[r2SCAN] CoAl4 in I4/mmm, neutral C interstitial (C_i), 25-atom cell: greatest distance moved by any host atom = 0.096 Å
[r2SCAN] Ba2Ti2O5 in P4/mmm, neutral He interstitial (He_i), 36-atom cell: greatest distance moved by any host atom = 0.122 Å
[r2SCAN] rock-salt indium arsenide, neutral Ag interstitial (Ag_i), 32-atom cell: greatest distance moved by any host atom = 0.339 Å
[r2SCAN] BaFe2Al9 in P6/mmm, neutral B interstitial (B_i), 24-atom cell: greatest distance moved by any host atom = 0.452 Å